First-principles data

When the aqueous cleavage of the Si-N bond of Si(NH2)3-NH2 (a cluster model of silicon nitride) by water (helped by HF) (3 further explicit waters, etchant at 1 mol/L, associative path) is calculated with DLPNO-CCSD(T)/CBS//B3LYP-D4 plus ωB97M-V/SMD solvation (remark: this method missed its lab check; another of the molecules may react from a side branch more easily; ωB97M-V's Si-N barriers are far below those from measured etch rates), the Gibbs energy of activation at 25 °C taken as the largest increase from the reactants or any preceding minimum is 46.0 kJ mol⁻¹ and the log10 k (Eyring, per bond, k in s⁻¹, 25 °C, 1 M etchant) is 4.7.

When an In vacancy near the interface of pseudomorphic In0.5Ga0.5As on InP(001) (8.1 Å into the In0.5Ga0.5As from interface 1, at a site bonded to 4 As) is calculated with HISS (remark: one site in one model; the same calculation in HSE06 missed its lab check), the effective correlation energy U_eff at charge state -2 is 0.27 eV.

When the reaction Si-H + NH3 → Si-NH2 + H2 of one molecule with one Si-H bond in a-Si:H with 10 at.% H (H12Si108 model) (single Si–H bond (1.5 Å) chosen for a low TS energy, attacked Si with neighbours H at 1.50, Si at 2.32, Si at 2.36, Si at 2.37 Å, leaving H with 1 Si neighbours) is calculated with transition-state theory on r2SCAN+rVV10 (remark: not checked against measurements; a learned potential made the glass; may be several orders of magnitude too high; the highest of 2 saddles; no tunnelling or back reaction), the log10 of the rate constant in s⁻¹ from the pre-reaction complex at 25 °C is -1.0.

We ran DD-PBE0 on HSE06 geometries on the Mg-Si pair (Mg_Ga–Si_Ga) in β-gallia (charge +1, spin 1/2, on the Ga site with 4 O at a mean 1.84 Å and the Ga site with 6 O at a mean 2.00 Å, about C1 symmetry, nucleus: Mg with 6 O at 2.00 to 2.14 Å, part of the defect, 2.14 Å from the atom with the most spin) (remark: the sign means little, as η is near 1) and found that its ²⁵Mg NQCC is 4.83 MHz.

We ran r2SCAN ΔSCF on an O atom (neighbours Zn at 1.83 Å (which has 4 O), Zn at 1.86 Å (4 O), Zn at 1.91 Å (4 O); 2.74 Å from the defect) at an O vacancy (charge +2; the missing O was bonded to 1 Ga and 2 Zn; nearest metals Ga at 2.4 Å, Zn at 2.7 Å, Zn at 2.7 Å, Zn at 2.7 Å and Zn at 2.8 Å) in amorphous Ga-Zn oxide (Ga:Zn = 1:5) (remark: not checked against measurements; a learned potential made the glass; without the cell's charged background, about 0.2 eV higher per unit of positive charge) and found that its O 1s chemical shift in binding energy, referenced to the average of all O sites in the defect-free film is -0.65 eV.

When the etch step (*O)3SiH + HF(g) + H2O(g) → (*O)2SiHF + *OH + H2O(g) (HF breaking the Si-O back bond, with H2O as the proton's relay) on (101) α-cristobalite SiO2 bearing 4.9 Si-H bonds per nm² (1.63 nm² slab model) is calculated with r2SCAN+rVV10 (remark: not checked against measurements), the ΔE_ads of the co-adsorbed reactant pair (negative if favorable) is -0.84 eV, the ΔE (separated reactants → separated products) is 0.02 eV, the reaction energy E_rxn (separated reactants to separated products, best of the sites sampled) is -0.42 eV and the E(adsorbed products) − E(separated reactants) is -0.53 eV.

When an O atom (of a hydroxyl; neighbours Ga at 1.87 Å (which has 4 O), Ga at 1.96 Å (3 O); H at 0.969 Å; 0.97 Å from the defect) at an O vacancy holding two H (charge +2; as one H on metal and a hydroxyl; the missing O was bonded to 2 Ga and 1 Zn; nearest metals Ga at 1.8 Å, Ga at 1.9 Å, Zn at 3.2 Å, Ga at 3.4 Å and Ga at 3.5 Å) in a-GaZnO (Ga:Zn = 2:1) is calculated with LAK ΔSCF on r2SCAN geometries (remark: a learned potential made the glass; without the cell's charged background, about 0.2 eV higher per unit of positive charge), the O 1s chemical shift in binding energy, referenced to the average of all O sites in the defect-free film is 2.12 eV.

When an O atom (bonded to 1 In, 1 Ga and 1 Zn; 3.36 Å from the defect) at interstitial H (charge -1; as H on metal; nearest metals In at 1.8 Å, In at 1.9 Å, Zn at 2.7 Å, Zn at 3.0 Å and In at 3.2 Å) in a-In–Ga–Zn–O with cation ratio In:Ga:Zn = 2:1:1 is calculated with LAK on r2SCAN geometries (remark: such values missed their lab check; a learned potential made the glass; usually not the lowest form at this charge), the ¹⁷O QCC (C_Q) is 3.95 MHz.

When gaseous MoCl(NCMe)⁻ (quintet, rearranged, anion of: (acetonitrile)chloromolybdenum) is calculated with ωB97X-D3(BJ), the R_Mo–Cl is 2.452 angstrom and the R_Mo–N is 2.069 angstrom.

When the etch step *PdF + *F → PdF2(g) (the Pd is an adatom, and takes F from the terrace) on Pd(111) with 3.8 F per nm² on its terrace (1.05 nm² cell) is calculated with r2SCAN+rVV10 (remark: r2SCAN+rVV10's magnetism here may be an artefact; the saddle may be that of another motion), the Bader charge of the reacting F atom at the transition state is -0.65 e.

When wurtzite GaN with Ca on 16.7% of the cation sites and Zr on 16.7% of the cation sites ((0001) film at +2% biaxial strain, one quasi-random Ga32Ca8Zr8N48 cell) is calculated with PBEsol (remark: the same calculation in r2SCAN+rVV10 missed its lab check), the basal-plane high-frequency permittivity ε_∞,11, 3 ∥ c is 6.64 and the optical dielectric constant along the c-axis is 6.74.

We ran r2SCAN+rVV10 on a Cl atom (bonded to Al, and to Hf of the surface; one of 2 alike) of intact adsorbed AlCl3 on bare monoclinic HfO2(-111) (coverage 0.76 per nm²) and found that its Cl–Al bond length is 2.20 angstrom, its Cl–Hf bond length to the surface is 2.75 angstrom and its perpendicular height above the outermost heavy atom of the adsorbate-free substrate is 1.8 angstrom.

When SiCl2(a) → SiCl(a) + Cl(a) on Si-terminated Mo3Si(110) predosed to a coverage of 8.9 C atoms/nm² (lateral cell area: 1.35 nm²) is calculated with RPBE//rev-vdW-DF2 (remark: the saddle has no imaginary mode on a rigid slab; the surface itself rearranges; may include a further rebuilding of the surface; any barrier to entering the layer is left out), the saddle-point energy with respect to the gaseous reactant is -0.75 eV.

We ran r2SCAN + one-dimensional multiphonon theory with HSE06 coupling on Cu replacing Y (Cu_Y) in cubic yttrium(III) oxide (#206) (6-fold O-coordinated Y site, mean distance 2.28 Å, total magnetic moment 1 μB for q = +1 and 2 μB for q = 0, metastable configuration for q = +1) (remark: may be a broken-symmetry spin state; the host also self-traps holes; from an extrapolated curve; such values missed their lab check badly, and real capture can be far faster) and found that its direct NMP hole capture cross section, 300 K, charge state 0 is 6.1e-17 cm².

We ran PBEsol on an interstitial vanadium atom in fluorite calcium fluoride (most stable configuration on the diffusion path) (remark: depends on the cell's size; not checked against measurements) and found that its ΔV_rel (q = +2, E_F = E_V) is 21.2 Å³ and its relaxation volume (charge state +2, electron reservoir at the CBM) is 42.8 Å³.

We ran harmonic transition-state theory on r2SCAN+rVV10//rev-vdW-DF2 on the NH3* + O* → NH2* + OH* step on the (110) surface of RuAl with mixed Al/Ru termination (remark: the same calculation in rev-vdW-DF2 missed its lab check on barriers; the barrier may be too low, as DFT didn't follow the whole path; the slab's lower magnetic state isn't used) and found that its log10(k_f/s⁻¹) at 200 °C, per site at unit coverages is 0.2, its log10(k_f/s⁻¹) at 300 °C, per site at unit coverages is 2.2, its log10(k_f/s⁻¹) at 400 °C, per site at unit coverages is 3.7 and its log10 of the reverse reaction rate per site in s⁻¹ at unit coverages and 300 °C is 6.4.

We ran r2SCAN+rVV10 on a bilayer of GaSe-type GaInSe2 (Se-In-Ga-Se from the bottom) on GaSe-type GaInSe2 (Se-Ga-In-Se from the bottom) midway between AbbA BaaB and AbbA CbbC stacking (stacking notation starts at the bottom, capitals mark anions) (remark: not checked against measurements) and found that its ΔE w.r.t. AbbA BaaB stacking is 16.19 meV per unit cell and its van der Waals gap (distance between facing atomic planes) is 3.315 angstrom.

We ran r2SCAN on an O atom (bonded to 2 In and 2 Ga at 1.90 to 2.34 Å) in a-InGaO (In:Ga = 1:1) (pristine structure from quench run 6) (remark: such values missed their lab check; a learned potential made the glass) and found that its ¹⁷O QCC (C_Q) is 4.51 MHz and its quadrupole asymmetry parameter η is 0.59.

When an added B atom in a-Ni60Nb40 (largest interstitial voids as initial sites, relaxed, arithmetic mean over sites) is calculated with RPBE on r2SCAN geometries (remark: not checked against measurements; a learned potential made the glass), the incorporation energy with respect to bulk B is -0.84 eV and the solution energy at the transition state of the lowest-barrier hop (bulk B reference) is 0.10 eV.

When an O atom (bonded to 2 Ga and 1 Zn; 3.60 Å from the defect) at interstitial H (charge -1; as H on metal; nearest metals Ga at 1.5 Å, Ga at 2.5 Å, Ga at 2.7 Å, In at 2.9 Å and In at 3.2 Å) in a-In–Ga–Zn–O with cation ratio In:Ga:Zn = 2:3:1 is calculated with HSE06 on r2SCAN geometries (remark: such values missed their lab check; a learned potential made the glass; usually not the lowest form at this charge), the ¹⁷O QCC (C_Q) is 4.80 MHz.

When an In atom (bonded to 5 O; 3.83 Å from the defect) at an O vacancy holding one H (charge +1; as H on metal; the missing O was bonded to 2 In and 2 Zn; nearest metals In at 1.9 Å, Zn at 2.0 Å, Zn at 2.4 Å, In at 2.6 Å and Ga at 3.5 Å) in a-In–Ga–Zn–O with cation ratio In:Ga:Zn = 5:1:3 is calculated with LAK on r2SCAN geometries (remark: such values missed their lab check, which had only other elements; a learned potential made the glass), the ¹¹⁵In quadrupolar coupling constant C_Q is 272 MHz.

When the reaction CH2CH* → CH2* + CH* on Mo/Si-terminated tetragonal MoSi2(110) is calculated with harmonic transition-state theory on r2SCAN+rVV10//rev-vdW-DF2 (remark: the same calculation in rev-vdW-DF2 missed its lab check on barriers), the decadic logarithm of the forward rate coefficient in s⁻¹ at 200 °C is 4.9, the decadic logarithm of the forward rate coefficient in s⁻¹ at 300 °C is 6.3, the decadic logarithm of the forward rate coefficient in s⁻¹ at 400 °C is 7.2 and the log10 of the reverse reaction rate per site in s⁻¹ at unit coverages and 300 °C is -2.8.

When the Ga-Na pair (Ga_Mg–Na_Mg) in B1 magnesia (q = -1, S = 1/2, approximately C_2v symmetry) is calculated with HSE06 (remark: this charge is never the stable one), the N↑ − N↓ summed over all Ga atoms is 0.39 electrons, the N↑ − N↓ summed over all Mg atoms is 0.09 electrons, the N↑ − N↓ summed over all Na atoms is 0.00 electrons and the N↑ − N↓ summed over all O atoms is 0.51 electrons.

When a Zn atom (bonded to 4 O; 3.78 Å from the defect) at an O vacancy holding one H (charge +1; as H on metal; the missing O was bonded to 1 Ga and 3 Zn; nearest metals Ga at 1.8 Å, Zn at 2.0 Å, Zn at 2.3 Å, Zn at 3.1 Å and Ga at 3.4 Å) in a-GaZnO (Ga:Zn = 1:2) is calculated with HSE06 on r2SCAN geometries (remark: such values missed their lab check; a learned potential made the glass; includes a lasting rearrangement of the glass), the ⁶⁷Zn NQCC (C_Q) is -15.1 MHz.

When the reaction Al(CH3CH(CH2)CH3)Cl* → Al(CH3CH(CH2)CH3)* + Cl* on Al/Cu-terminated η2-CuAl(001) (axes b < c < a) is calculated with harmonic transition-state theory on optB88-vdW//rev-vdW-DF2 (remark: the same calculation in rev-vdW-DF2 missed its lab check on barriers), the decadic logarithm of the forward rate coefficient in s⁻¹ at 200 °C is 8.2, the decadic logarithm of the forward rate coefficient in s⁻¹ at 300 °C is 9.0, the decadic logarithm of the forward rate coefficient in s⁻¹ at 400 °C is 9.6 and the log10 of the reverse reaction rate per site in s⁻¹ at unit coverages and 300 °C is 9.3.

When an O atom (bonded to 1 Ga and 3 Zn; 3.01 Å from the defect) at an O vacancy (charge +2; the missing O was bonded to 2 Ga and 1 Zn; nearest metals Zn at 2.6 Å, Ga at 2.9 Å, Ga at 3.0 Å, Zn at 3.1 Å and Zn at 3.2 Å) in a-In–Ga–Zn–O with cation ratio In:Ga:Zn = 1:1:2 is calculated with LAK on r2SCAN geometries (remark: such values missed their lab check; a learned potential made the glass; includes a lasting rearrangement of the glass), the ¹⁷O QCC (C_Q) is -2.74 MHz.

When Si2Cl6 adsorbed on Co/Si-terminated CoSi(100) precovered with 3.4 CO per nm² (1.17 nm² cell) is calculated with RPBE//rev-vdW-DF2 (remark: the same calculation in rev-vdW-DF2 missed its lab check on clean surfaces), the surface binding energy of the adsorbate, E_b (negative if bound) is 1.12 eV.

When cubic zinc-blende ZnO with 25% of the cations substituted by Li and 25% by B (stress-free, Zn24Li12B12O48 SQS supercell, one configuration) is calculated with r2SCAN (remark: not checked against measurements), the a-axis lattice parameter is 4.315 angstrom.

When the Cl-N pair (Cl_C–N_C) in 4H-silicon carbide (4H polytype, charge +1, spin 1/2, on the hexagonal site of C and the hexagonal site of C, about C1 symmetry, nucleus: C with 4 Si at 1.87 to 1.90 Å, 4.41 Å from the atom with the most spin) is calculated with r2SCAN on HSE06 geometries (remark: in a test radical the isotropic part was over 25% off the all-electron value), the isotropic ¹³C hyperfine coupling constant is 23.6 MHz and the dipolar ¹³C hyperfine coupling constant T (A∥ = a_iso + 2T) is 1.41 MHz.

We ran r2SCAN molecular dynamics on the recoil ejection of Si from the surface of Si(100)-(2×1), with one Br on each dimer atom (kick along the outward normal to the Si atom, which has 4 Si-Si bonds to the surface and lies 3.31 Å below the highest atom, 1.18 nm² cell at 0 K, one trajectory after a recoil of 17.93 eV) and found that its silicon height increase Δh at 116.45 fs is 6.55 angstrom.

We ran r2SCAN + T-matrix and Boltzmann transport on Na replacing In (Na_In) in bixbyite indium sesquioxide (In(C2) site, q = -2, without phonon-carrier scattering) (remark: this method missed its lab check on dopants that give free carriers; the defect's scattering is probably a little low; the change in the bonds probably reaches beyond the atoms calculated) and found that its concentration of defects at which the phonon thermal conductivity at 300 K falls by 10% is 1.1e+20 cm⁻³.

When the gas-phase conversion of SiH2I2 to SiHBrI2 via protonolysis by HBr with release of H2 is calculated with ωB97M-V//ωB97X-D3(BJ), the ΔH of reaction at 298 K is -71.6 kJ mol⁻¹, the ΔG of reaction at 100 °C and 1 bar is -63.2 kJ mol⁻¹, the ΔG of reaction at 200 °C and 1 bar is -61.0 kJ mol⁻¹, the ΔG of reaction at 300 °C and 1 bar is -58.9 kJ mol⁻¹ and the ΔG of reaction at 400 °C and 1 bar is -57.0 kJ mol⁻¹.